Calculated properties

Calculations on polar orthorhombic (Pca21) ZrO2 with Ho on 12.5% of the cation sites and compensating vacancies on 3.12% of the O sites (stress-free, one quasi-random Zr28Ho4O62 cell, single domain, axis 1 the long one and 3 along the polarization as counted from fluorite) with HSE06 hybrid DFT (remark: not checked against measurements; a more distorted form of the stress-free polar phase is lower) yield an elastic modulus C11 of 327 GPa, an elastic modulus C22 of 371 GPa, an elastic modulus C33 of 383 GPa, an elastic modulus C23 of 131 GPa, an elastic modulus C13 of 107 GPa and an elastic modulus C12 of 132 GPa.

With DFT (PBEsol), we obtain for polar orthorhombic (Pca21) Hf0.5Zr0.5O2 with Ba on 3.12% of the cation sites and Ta on 6.25% of the cation sites (zero external stress, one Zr15Hf14Ta2BaO64 SQS supercell, one domain, index 1 for the long axis and 3 for the polar axis, pointing along P relative to fluorite) (remark: not checked against measurements) an elastic modulus C11 of 349 GPa, an elastic modulus C22 of 366 GPa, an elastic modulus C33 of 346 GPa, an elastic modulus C23 of 124 GPa, an elastic modulus C13 of 107 GPa and an elastic modulus C12 of 142 GPa.

With r2SCAN meta-GGA, we obtain for wurtzite GaN co-doped with Sr (25% of cation sites) and Si (25% of cation sites) (fully relaxed, single Ga24Sr12Si12N48 SQS, single domain) (remark: not checked against measurements) an elastic modulus C11 of 212 GPa, an elastic modulus C12 of 104 GPa, an elastic modulus C13 of 77 GPa, an elastic modulus C33 of 225 GPa and an elastic modulus C44 of 60 GPa.

With DFT-LDA, we obtain for HfO2 in the polar orthorhombic (Pca2₁) phase with anion-site N (3.12%) and compensating vacancies on 1.56% of the O sites ((001) thin film biaxially strained by 0%, Hf32O61N2 simulation cell, single-domain state, x_1 along the long axis, x_3 along P measured from fluorite) (remark: not checked against measurements) an elastic modulus C11 of 428 GPa, an elastic modulus C22 of 414 GPa, an elastic modulus C33 of 414 GPa, an elastic modulus C23 of 144 GPa, an elastic modulus C13 of 138 GPa and an elastic modulus C12 of 173 GPa.

With HSE06 hybrid DFT, we obtain for polar orthorhombic (Pca21) HfO2 with Mg on 6.25% of the cation sites and Nb on 12.5% of the cation sites (zero external stress, one Hf26Nb4Mg2O64 SQS supercell, one domain, index 1 for the long axis and 3 for the polar axis, pointing along P relative to fluorite) (remark: not checked against measurements) an elastic modulus C11 of 305 GPa, an elastic modulus C22 of 395 GPa, an elastic modulus C33 of 392 GPa, an elastic modulus C23 of 121 GPa, an elastic modulus C13 of 76 GPa and an elastic modulus C12 of 114 GPa.

With r2SCAN meta-GGA, we obtain for polar orthorhombic (Pca21) Hf0.5Zr0.5O2 with Al on 3.12% of the cation sites and P on 3.12% of the cation sites (zero external stress, one Hf15Zr15AlPO64 SQS supercell, one domain, index 1 for the long axis and 3 for the polar axis, pointing along P relative to fluorite) (remark: not checked against measurements) an elastic modulus C11 of 287 GPa, an elastic modulus C22 of 366 GPa, an elastic modulus C33 of 379 GPa, an elastic modulus C23 of 124 GPa, an elastic modulus C13 of 89 GPa and an elastic modulus C12 of 108 GPa.

Calculations on wurtzite Zn0.67Mg0.33O doped with 16.7% Sr on the cation sites (fully relaxed, single Zn24Mg16Sr8O48 SQS, single domain) with HSE06 hybrid DFT (remark: not checked against measurements) yield an elastic modulus C11 of 158 GPa, an elastic modulus C12 of 93 GPa, an elastic modulus C13 of 84 GPa, an elastic modulus C33 of 151 GPa and an elastic modulus C44 of 38 GPa.

With DFT (PBEsol), we obtain for polar orthorhombic (Pca21) Hf0.5Zr0.5O2 with Ag on 6.25% of the cation sites and compensating vacancies on 4.69% of the O sites (stress-free, one quasi-random Hf15Zr15Ag2O61 cell, single domain, axis 1 the long one and 3 along the polarization as counted from fluorite) (remark: not checked against measurements) an elastic modulus C11 of 288 GPa, an elastic modulus C22 of 349 GPa, an elastic modulus C33 of 363 GPa, an elastic modulus C23 of 126 GPa, an elastic modulus C13 of 110 GPa and an elastic modulus C12 of 130 GPa.